DFT results

interstitial Ni atom in fluorinated silicate glass (SiOF) containing 7% F, total cell charge 0, mean over cells of the lowest-energy site by HSE06 on r²SCAN geometries (remark: not checked against measurements; the glass is a bond-switching model) → solution energy relative to a free Ni atom -0.33 eV
aqueous-phase scission of the Si–Si bond in SiH3-SiH3 (a molecular model of silicon) by HF, 6 additional explicit H₂O, etchant at 1 mol L⁻¹, associative reaction path by ωB97M-V/SMD//B3LYP-D4 (remark: this method missed its lab check) → Gibbs free energy of the reactant complex relative to the separated reactants at 25 °C 29.7 kJ/mol, Gibbs free energy of the first transition state (Si-F bond formation) relative to the separated reactants at 25 °C 81.0 kJ/mol, free energy ΔG of the reaction intermediate referenced to infinitely separated reactants (adduct, 25 °C) 70.4 kJ/mol, G(TS2) − G(separated reactants) for Si–Si breaking with 2 H transfers at 25 °C 94.1 kJ/mol, Gibbs free energy of the product complex relative to the separated reactants at 25 °C -61.3 kJ/mol
perovskite BaTiO3 with 1 Zn and 2 Nb both substituting for Ti per 8 formula units, zero-stress geometry with Cm symmetry, lowest-energy atomic arrangement found, axes chosen so that apc ≤ bpc ≤ cpc by DFT (LDA) (remark: not checked against measurements; the cell is polar, so this may be a frozen ferroelectric's response; includes local shifts around the defects) → point-charge polarization with formal ionic charges 12.7 μC cm⁻²
gallium mononitride (GaN) (space group P6_3mc), N knock-on, hexagonal wurtzite lattice, struck atom bound to 4 gallium atoms, cell of 192 atoms at 0 K, a single 15.7 eV recoil in the [0.45 -1 0.55 0.56] direction, 32° from heading straight for a bonded atom, initial line of flight missing the gallium atom 1.6 Å ahead by 1.0 Å by RPBE on r²SCAN geometries (remark: not checked against measurements) → trajectory's peak potential energy above that of the defect-free crystal 12.90 eV
clean InP(110) surface, Si atom (in H2ISi; bonded to 2 H and I, and to P of the surface) of reacted SiH2I2 (split into H2ISi (on In and P) and I (on In)), adsorption density 0.68 nm⁻² by r²SCAN ΔSCF on r²SCAN+rVV10 geometries (remark: not checked against measurements; other products may be lower) → ΔBE(Si 2p3/2) vs. Si bonded to 2 H and 2 I in SiH2I2(g) -1.78 eV, ΔEB(Si 2p3/2), initial-state part (vs. Si bound to 2 H and 2 I in gas-phase SiH2I2) 0.03 eV, screening part of the silicon 2p3/2 core-level shift measured from Si with 2 H and 2 I bonded neighbours in SiH2I2 vapour -1.81 eV
metal-ferroelectric-metal stack of (001)-oriented P4mm PbZr0.5Ti0.5O3 and Pt(001) electrodes at zero bias, 16 cation planes thick, ending in (Zr,Ti)O2 below and PbO above, ordered alloy, fcc Pt strained to fit the film, abrupt single-domain model by r²SCAN+rVV10 (remark: not checked against measurements) → ΦBn(P↑) − ΦBn(P↓), averaged over both interfaces -0.13 eV, energy difference between polarization states (up minus down) -0.71 J/m^2, voltage on the top electrode that equalizes the depths of the two ferroelectric wells, to first order 0.45 V
reaction Ni(acac)* + H* → Ni* + Hacac* on Al-terminated NiAl(100), Hacac: acetylacetone (enol), acac: acetylacetonate by rev-vdW-DF2 (remark: this method missed its lab check; the saddle is only one stage's, and another may be higher; DFT didn't follow the whole path; an earlier saddle may be higher) → ΔE‡ from the separately adsorbed reactants 1.83 eV
the gas-phase protolysis SnCl4 + (CH3)3CNH2 → Sn((CH3)3CNH)Cl3 + HCl by transition-state theory with Eckart tunneling on PW6B95-D3(BJ)//ωB97X-D3(BJ) (remark: the same calculation in ωB97M-V missed its lab check on rates) → log10 of the high-pressure-limit rate constant (cm³ molecule⁻¹ s⁻¹) at 100 °C -20.6, log10 of the high-pressure-limit rate constant (cm³ molecule⁻¹ s⁻¹) at 200 °C -19.4, log10 of the high-pressure-limit rate constant (cm³ molecule⁻¹ s⁻¹) at 300 °C -18.7, log10 of the high-pressure-limit rate constant (cm³ molecule⁻¹ s⁻¹) at 400 °C -18.1
WC (space group P-6m2), WC-type structure, in compression along [10-10], other stresses relaxed by DFT-PBEsol → compressive load per unit instantaneous area at 0.8% axial shortening 5.07 GPa, compressive load per unit instantaneous area at 2% axial shortening 13.1 GPa, compressive load per unit instantaneous area at 4% axial shortening 27.1 GPa, compressive load per unit instantaneous area at 6% axial shortening 42.0 GPa, compressive load per unit instantaneous area at 8% axial shortening 58.2 GPa, compressive load per unit instantaneous area at 10% axial shortening 74.4 GPa
clean RuAl(110) surface, Cl atom (in Cl3Nb; bonded to Nb; Cl-Nb 2.31 Å) of reacted NbCl5 (split into Cl3Nb (on Al and Ru) and 2 × Cl (on Al and Ru)), adsorption density 1.00 nm⁻² by PBEsol ΔSCF on r²SCAN+rVV10 geometries (remark: not checked against measurements; other products may be lower) → ΔEB(Cl 2p3/2) + Φ(adsorbate-free surface), relative to the average over 5 Cl bonded to Nb in gaseous NbCl5 -2.66 eV
monoclinic HfO2 (-111) twin boundary, Si on Hf site, charge state 0, one solute atom per 1.32 nm² by DFT-r2SCAN (remark: not checked against measurements) → Rice-Wang embrittlement energy per solute atom, signed negative for embrittlers and positive for cohesion enhancers, solute at its lowest-energy site on either fracture surface 0.04 eV, ΔW_sep per unit area with the solute on its preferred fracture surface, at the most stable site 0.00 J/m^2, energy to transfer the solute from a substitutional site in bulk HfO2 to its most stable site on either fracture surface -1.43 eV
rhombohedral lanthanum aluminium oxide (space group R-3c), Mg-on-Al substitution complexed with a H interstitial, energetically preferred configuration in each charge state by DFT-HSE06 (remark: rough, as the host's stress is far from linear; the supercell may bias an open shell's anisotropy; not checked against measurements) → slope of defect formation energy vs. (001) biaxial tensile strain, charge state +1, Fermi level at VBM -292 meV/%, strain derivative of the defect formation energy for uniaxial stress along [100] (tensile strain positive), charge state +1, EF at the VBM, minimum over defect orientations -87 meV/%, max ∂E_form/∂ε for [100] uniaxial stress, tension positive, maximum taken over orientations, charge state q = +1, εF = VBM -30 meV/%
amorphous In-Zn-O with In:Zn = 2:1, O atom (bonded to 4 In; 3.61 Å from the defect) at an O vacancy holding one H (charge +1; as H on metal; the missing O was bonded to 3 In and 1 Zn; nearest metals In at 2.3 Å, In at 2.4 Å, In at 2.4 Å, Zn at 2.7 Å and In at 2.9 Å) by HSE06 on r²SCAN geometries (remark: such values missed their lab check; a learned potential made the glass; the structure isn't a minimum in HSE06; includes a lasting rearrangement of the glass) → oxygen-17 quadrupolar coupling C_Q 1.97 MHz
amorphous InGaZnO4 (cooled at 270 K/ps), O atom (neighbours Ga at 1.86 Å (which has 4 O), Zn at 2.05 Å (4 O), In at 2.18 Å (6 O), In at 2.36 Å (6 O); 2.58 Å from the defect) at an O vacancy (charge 0; the missing O was bonded to 1 In, 2 Ga and 1 Zn; nearest metals In at 1.2 Å, Ga at 1.7 Å, Ga at 2.3 Å, Zn at 2.6 Å and In at 3.6 Å), 1 eV broadening, energy scale calibrated to ZnO's measured peak by r²SCAN with half a core hole (remark: such values missed their lab check; a learned potential made the glass) → O K-edge absorption onset at a cross section of 0.25 Mb 532.02 eV, absorption-weighted mean photon energy ⟨E⟩ at the O K edge from 528 to 548 eV 538.51 eV, 1st peak energy in O K-XANES (of 3 peaks) 534.2 eV, O K-edge absorption peak energy (2nd of 3 peaks) 537.1 eV, O K-edge XAS peak energy E_peak (3rd of 3) 539.7 eV
α-aluminum(III) oxide (space group R-3c), Ge-on-Al substitution complexed with a missing Al atom, energetically preferred configuration in each charge state by DFT-HSE06 (remark: the spin is unsure; not checked against measurements) → Ω_rel at q = 0 4.3 Å³
N dangling bond (two Si back-bonds) carrying added H in the interface region of Si3N4 on polar GaN, 4.6 Å deep in a-Si3N4 on N-face GaN (000-1), interface 2 by DFT-HSE06 (remark: one site in one model; a lower structure may be missing; not checked against measurements) → reaction energy ΔE of passivation by atom exchange with H2 molecules, for a Fermi level in the middle of the GaN band gap (ΔE < 0 if exothermic) -2.20 eV